Computed values

At the PET-MAD-S 1.6 (machine-learned potential) level, orthorhombic AgCsCl₂ shows a ΔHf of -1.48 eV per atom.
According to PET-OMat-S (machine-learned potential), GeSi₄C₅ [P3m1, no. 156] has a ΔHf of -0.12 eV per atom.
At the PBE level, IrCo2NiAl4 [Pmm2] (remark: doubtful: it includes the strain energy of another functional's geometry) shows a ΔHf of -0.65 eV per atom.
At the MACE-MPA-0 (machine-learned potential) level, Rb2Ca2AsSb [P4mm] shows a ΔHf of -0.83 eV per atom.
According to BLYP, PtWGe [P6̄2m, no. 189] (remark: doubtful: it includes the strain energy of another functional's geometry) has a ΔHf of 0.33 eV per atom.
According to PBEsol, Zr₃CN [R3c, no. 161] (remark: doubtful: it includes the strain energy of another functional's geometry) has a ΔHf of -1.15 eV per atom.
At the r2SCAN level, SnZrHf₂S₈ [I4̄2m, no. 121] shows a ΔHf of -1.31 eV per atom.
According to r2SCAN, GaCdLa₂ [Amm2, no. 38] (remark: doubtful: it includes the strain energy of another functional's geometry) has a ΔHf of -0.45 eV per atom.